DFT results

According to r2SCAN, Y diffusion in fcc Ir (bulk) (remark: this method missed its lab check) has a substitutional Y energy relative to the most stable Y site there of 0.00 eV and a relative energy of the substitutional Y–vacancy pair on Ir sites, referenced to the most stable Y state there of 1.20 eV.